Simulation summary

- LuOH [R-3m]: RS-DDH calculated minimum direct energy gap 5.457 eV
- Hf3TaPt8 [Immm]: MACE-MPA-0 (machine-learned potential) mean atomic volume 17 Å³/atom
- Sr3AlPO3 [P63/mmc]: PBEsol (remark: without LO-TO splitting) maximum zone-center phonon frequency (no LO-TO splitting) 935 1/cm
- NaBrF2 [P63/mmc], -0.5% [0001] uniaxial strain: r2SCAN calculated minimum direct energy gap 1.996 eV
- Sr2CaI6 [P-62m]: PBEsol C44 18.05 GPa, highest Γ-point phonon frequency of the simulation cell 150.1 1/cm, VRH Poisson's ratio 0.332, longitudinal acoustic velocity (polycrystalline average) 2.938 km/s, polycrystalline transverse sound velocity 1.474 km/s, elastic-constant Debye temperature TD 150.7 K
- Ti3CN2 [P-3m1]: PET-OMAD-S (machine-learned potential) shear modulus (VRH average) 175.6 GPa, Hill Young's modulus EH 431.1 GPa, C11 489.7 GPa, C12 140.3 GPa, C13 164.6 GPa, C33 457.2 GPa
- WVCSi [Pmm2]: MS0 mean atomic volume 12 Å³/atom
- AlB3N4 [P-43m], -1% [110] uniaxial strain: PET-OMAD-S+D3(BJ) (machine-learned potential) mean atomic volume 7 Å³/atom
- In3P2Sb [I-4m2]: PET-OMAD-S (machine-learned potential) bulk modulus K 54 GPa
- Cs2ZrCl4Br2 [C2/m]: r2SCAN (remark: without LO-TO splitting) maximum zone-center phonon frequency (no LO-TO splitting) 300 1/cm
- Pb4HgSe2Te3 [R3m]: rev-vdW-DF2 directional harmonic mean hole mass ⟨1/mh*⟩⁻¹ 0.723 m_0
- TaPt2 [Immm], +1.2% shear strain between [100] and [010]: HSE06 calculated energy band gap 0.0 eV